DFT results

Nb2VGe6 (C222, no. 21) / r²SCAN / orbital-resolved DOS at EF for Nb 4d (eV⁻¹ per Nb atom) 0.68 / orbital-resolved DOS at EF for V 3d (eV⁻¹ per V atom) 1.10 / orbital-resolved DOS at EF for Ge 4s (eV⁻¹ per Ge atom) 0.021 / orbital-resolved DOS at EF for Ge 4p (eV⁻¹ per Ge atom) 0.11
ScTi2Al (Cmcm, no. 63) / r²SCAN / orbital-resolved DOS at EF for Sc 3d (eV⁻¹ per Sc atom) 0.70 / orbital-resolved DOS at EF for Ti 3d (eV⁻¹ per Ti atom) 0.84 / orbital-resolved DOS at EF for Al 3p (eV⁻¹ per Al atom) 0.35
Mg3Ag3In2 (Pmmn, no. 59) / r²SCAN / orbital-resolved DOS at EF for Ag 4d (eV⁻¹ per Ag atom) 0.031 / orbital-resolved DOS at EF for In 5s (eV⁻¹ per In atom) 0.051 / orbital-resolved DOS at EF for In 5p (eV⁻¹ per In atom) 0.41
LaPd4CuSb2 (R-3m, no. 166) / r²SCAN / orbital-resolved DOS at EF for La 5d (eV⁻¹ per La atom) 0.63 / orbital-resolved DOS at EF for La 4f (eV⁻¹ per La atom) 0.089 / orbital-resolved DOS at EF for Pd 4d (eV⁻¹ per Pd atom) 0.32 / orbital-resolved DOS at EF for Cu 3d (eV⁻¹ per Cu atom) 0.18 / orbital-resolved DOS at EF for Sb 5s (eV⁻¹ per Sb atom) 0.044 / orbital-resolved DOS at EF for Sb 5p (eV⁻¹ per Sb atom) 0.57
Sr2Ru2O7 (Fd-3m) / r²SCAN / orbital-resolved DOS at EF for Sr 4d (eV⁻¹ per Sr atom) 0.053 / orbital-resolved DOS at EF for Ru 4d (eV⁻¹ per Ru atom) 0.33 / orbital-resolved DOS at EF for O 2p (eV⁻¹ per O atom) 0.22
ScCr2Al4 (I4/mmm, no. 139) / r²SCAN / orbital-resolved DOS at EF for Sc 3d (eV⁻¹ per Sc atom) 1.05 / orbital-resolved DOS at EF for Cr 3d (eV⁻¹ per Cr atom) 0.42 / orbital-resolved DOS at EF for Al 3p (eV⁻¹ per Al atom) 0.18
BaRuSb2 (Cmcm, no. 63) / r2SCAN+rVV10 / orbital-resolved DOS at EF for Ba 5d (eV⁻¹ per Ba atom) 0.36 / orbital-resolved DOS at EF for Ru 4d (eV⁻¹ per Ru atom) 1.01 / orbital-resolved DOS at EF for Sb 5s (eV⁻¹ per Sb atom) 0.041 / orbital-resolved DOS at EF for Sb 5p (eV⁻¹ per Sb atom) 0.36
Y5Co2Cu (I4/mcm, no. 140) / r²SCAN / orbital-resolved DOS at EF for Y 4d (eV⁻¹ per Y atom) 0.96 / orbital-resolved DOS at EF for Co 3d (eV⁻¹ per Co atom) 0.46 / orbital-resolved DOS at EF for Cu 3d (eV⁻¹ per Cu atom) 0.083
PuPd2Si2 (I4/mmm, no. 139) / r²SCAN / orbital-resolved DOS at EF for Pu 6d (eV⁻¹ per Pu atom) 0.55 / orbital-resolved DOS at EF for Pu 5f (eV⁻¹ per Pu atom) 2.16 / orbital-resolved DOS at EF for Pd 4d (eV⁻¹ per Pd atom) 0.33 / orbital-resolved DOS at EF for Si 3p (eV⁻¹ per Si atom) 0.32
VW4Mo2 (P-1) / r²SCAN / orbital-resolved DOS at EF for V 3d (eV⁻¹ per V atom) 0.49 / orbital-resolved DOS at EF for W 5d (eV⁻¹ per W atom) 0.29 / orbital-resolved DOS at EF for Mo 4d (eV⁻¹ per Mo atom) 0.35
Y5Pd2Ga4 (Pbam) / r²SCAN / orbital-resolved DOS at EF for Y 4d (eV⁻¹ per Y atom) 0.72 / orbital-resolved DOS at EF for Pd 4d (eV⁻¹ per Pd atom) 0.11 / orbital-resolved DOS at EF for Ga 4s (eV⁻¹ per Ga atom) 0.026 / orbital-resolved DOS at EF for Ga 4p (eV⁻¹ per Ga atom) 0.41
La8Sn5Te (I-4, no. 82) / r²SCAN / orbital-resolved DOS at EF for La 5d (eV⁻¹ per La atom) 1.00 / orbital-resolved DOS at EF for La 4f (eV⁻¹ per La atom) 0.074 / orbital-resolved DOS at EF for Sn 5s (eV⁻¹ per Sn atom) 0.008 / orbital-resolved DOS at EF for Sn 5p (eV⁻¹ per Sn atom) 0.12 / orbital-resolved DOS at EF for Te 5s (eV⁻¹ per Te atom) 0.008 / orbital-resolved DOS at EF for Te 5p (eV⁻¹ per Te atom) 0.049
Ba6Ni25S27 (Pm-3m) / r²SCAN / orbital-resolved DOS at EF for Ba 5d (eV⁻¹ per Ba atom) 0.11 / orbital-resolved DOS at EF for Ni 3d (eV⁻¹ per Ni atom) 1.06 / orbital-resolved DOS at EF for S 3p (eV⁻¹ per S atom) 0.47
Ti2Ta4Nb (P-1, no. 2) / r²SCAN / orbital-resolved DOS at EF for Ti 3d (eV⁻¹ per Ti atom) 1.45 / orbital-resolved DOS at EF for Ta 5d (eV⁻¹ per Ta atom) 0.92 / orbital-resolved DOS at EF for Nb 4d (eV⁻¹ per Nb atom) 1.05
YPtGe2 (Immm, no. 71) / r²SCAN / orbital-resolved DOS at EF for Y 4d (eV⁻¹ per Y atom) 0.39 / orbital-resolved DOS at EF for Pt 5d (eV⁻¹ per Pt atom) 0.15 / orbital-resolved DOS at EF for Ge 4s (eV⁻¹ per Ge atom) 0.029 / orbital-resolved DOS at EF for Ge 4p (eV⁻¹ per Ge atom) 0.19
Tc5Si3 (I4/mcm, no. 140) / r²SCAN / orbital-resolved DOS at EF for Tc 4d (eV⁻¹ per Tc atom) 1.17 / orbital-resolved DOS at EF for Si 3p (eV⁻¹ per Si atom) 0.12
CsRb6Au2O (P1) / r²SCAN / orbital-resolved DOS at EF for Au 5d (eV⁻¹ per Au atom) 0.005 / orbital-resolved DOS at EF for O 2p (eV⁻¹ per O atom) 0.10
HfVCu2Ge4 (P4mm, no. 99) / r²SCAN / orbital-resolved DOS at EF for Hf 5d (eV⁻¹ per Hf atom) 0.32 / orbital-resolved DOS at EF for V 3d (eV⁻¹ per V atom) 0.69 / orbital-resolved DOS at EF for Cu 3d (eV⁻¹ per Cu atom) 0.050 / orbital-resolved DOS at EF for Ge 4s (eV⁻¹ per Ge atom) 0.010 / orbital-resolved DOS at EF for Ge 4p (eV⁻¹ per Ge atom) 0.10
Ca2Rh2Sn (P4/mbm, no. 127) / r²SCAN / orbital-resolved DOS at EF for Ca 3d (eV⁻¹ per Ca atom) 0.27 / orbital-resolved DOS at EF for Rh 4d (eV⁻¹ per Rh atom) 0.84 / orbital-resolved DOS at EF for Sn 5s (eV⁻¹ per Sn atom) 0.088 / orbital-resolved DOS at EF for Sn 5p (eV⁻¹ per Sn atom) 0.57
Ba4InBi4 (P4_2/nmc, no. 137) / r2SCAN+rVV10 / orbital-resolved DOS at EF for Ba 5d (eV⁻¹ per Ba atom) 0.20 / orbital-resolved DOS at EF for In 5s (eV⁻¹ per In atom) 0.002 / orbital-resolved DOS at EF for In 5p (eV⁻¹ per In atom) 0.012 / orbital-resolved DOS at EF for Bi 6s (eV⁻¹ per Bi atom) 0.004 / orbital-resolved DOS at EF for Bi 6p (eV⁻¹ per Bi atom) 0.95
CaInSnBi (Pmmm, no. 47) / r2SCAN+rVV10 / orbital-resolved DOS at EF for Ca 3d (eV⁻¹ per Ca atom) 0.28 / orbital-resolved DOS at EF for In 5s (eV⁻¹ per In atom) 0.16 / orbital-resolved DOS at EF for In 5p (eV⁻¹ per In atom) 0.30 / orbital-resolved DOS at EF for Sn 5s (eV⁻¹ per Sn atom) 0.059 / orbital-resolved DOS at EF for Sn 5p (eV⁻¹ per Sn atom) 0.51 / orbital-resolved DOS at EF for Bi 6s (eV⁻¹ per Bi atom) 0.045
W2CrMn3 (R-3m) / r²SCAN / orbital-resolved DOS at EF for W 5d (eV⁻¹ per W atom) 0.82 / orbital-resolved DOS at EF for Cr 3d (eV⁻¹ per Cr atom) 0.64 / orbital-resolved DOS at EF for Mn 3d (eV⁻¹ per Mn atom) 0.76
HfFeAl (Imma, no. 74) / r²SCAN / orbital-resolved DOS at EF for Hf 5d (eV⁻¹ per Hf atom) 0.73 / orbital-resolved DOS at EF for Fe 3d (eV⁻¹ per Fe atom) 0.52 / orbital-resolved DOS at EF for Al 3p (eV⁻¹ per Al atom) 0.18
Y2Zn15Ga2 (R-3m, no. 166) / r²SCAN / orbital-resolved DOS at EF for Y 4d (eV⁻¹ per Y atom) 0.56 / orbital-resolved DOS at EF for Zn 3d (eV⁻¹ per Zn atom) 0.006 / orbital-resolved DOS at EF for Ga 4s (eV⁻¹ per Ga atom) 0.041 / orbital-resolved DOS at EF for Ga 4p (eV⁻¹ per Ga atom) 0.19
ScFeC (Cmmm, no. 65) / r²SCAN / orbital-resolved DOS at EF for Sc 3d (eV⁻¹ per Sc atom) 0.48 / orbital-resolved DOS at EF for Fe 3d (eV⁻¹ per Fe atom) 0.62 / orbital-resolved DOS at EF for C 2p (eV⁻¹ per C atom) 0.12
Ca5LaGa6 (Cmmm, no. 65) / r²SCAN / orbital-resolved DOS at EF for Ca 3d (eV⁻¹ per Ca atom) 0.31 / orbital-resolved DOS at EF for La 5d (eV⁻¹ per La atom) 0.74 / orbital-resolved DOS at EF for La 4f (eV⁻¹ per La atom) 0.11 / orbital-resolved DOS at EF for Ga 4s (eV⁻¹ per Ga atom) 0.041 / orbital-resolved DOS at EF for Ga 4p (eV⁻¹ per Ga atom) 0.48
Ti4MoIn3 (P4/mmm, no. 123) / r²SCAN / orbital-resolved DOS at EF for Ti 3d (eV⁻¹ per Ti atom) 0.87 / orbital-resolved DOS at EF for Mo 4d (eV⁻¹ per Mo atom) 0.40 / orbital-resolved DOS at EF for In 5s (eV⁻¹ per In atom) 0.010 / orbital-resolved DOS at EF for In 5p (eV⁻¹ per In atom) 0.14
TaCuAu4 (P4/mmm) / r²SCAN / orbital-resolved DOS at EF for Ta 5d (eV⁻¹ per Ta atom) 1.09 / orbital-resolved DOS at EF for Cu 3d (eV⁻¹ per Cu atom) 0.11 / orbital-resolved DOS at EF for Au 5d (eV⁻¹ per Au atom) 0.11
Tl3InNp2S6 (C2/m, no. 12) / r2SCAN+rVV10 / orbital-resolved DOS at EF for Tl 6s (eV⁻¹ per Tl atom) 0.00 / orbital-resolved DOS at EF for Tl 6p (eV⁻¹ per Tl atom) 0.003 / orbital-resolved DOS at EF for In 5s (eV⁻¹ per In atom) 0.011 / orbital-resolved DOS at EF for In 5p (eV⁻¹ per In atom) 0.00 / orbital-resolved DOS at EF for Np 6d (eV⁻¹ per Np atom) 0.011 / orbital-resolved DOS at EF for Np 5f (eV⁻¹ per Np atom) 0.10
Nb2V3Cr (R-3m, no. 166) / r²SCAN / orbital-resolved DOS at EF for Nb 4d (eV⁻¹ per Nb atom) 0.33 / orbital-resolved DOS at EF for V 3d (eV⁻¹ per V atom) 0.71 / orbital-resolved DOS at EF for Cr 3d (eV⁻¹ per Cr atom) 0.28
ScFeRh4Al2 (P4/mmm) / r²SCAN / orbital-resolved DOS at EF for Sc 3d (eV⁻¹ per Sc atom) 0.078 / orbital-resolved DOS at EF for Fe 3d (eV⁻¹ per Fe atom) 0.38 / orbital-resolved DOS at EF for Rh 4d (eV⁻¹ per Rh atom) 0.19 / orbital-resolved DOS at EF for Al 3p (eV⁻¹ per Al atom) 0.092
BaMg2Rh (Cmcm, no. 63) / r²SCAN / orbital-resolved DOS at EF for Ba 5d (eV⁻¹ per Ba atom) 0.86 / orbital-resolved DOS at EF for Rh 4d (eV⁻¹ per Rh atom) 0.48